First-principles data

Q: What does revPBE+D3(BJ) give for trigonal Li2PbMgP2O8 (P-3) (remark: doubtful)?
A: The effective mass of electrons is 0.74 m_0.

Q: What does PBE+D3(BJ) give for CuGaF2Cl2 (P4mm) (on the lattice of CuInF2Cl2)?
A: The mean density of states in a window of roughly ±0.2 eV centred on EF is 0.305 states/eV per atom.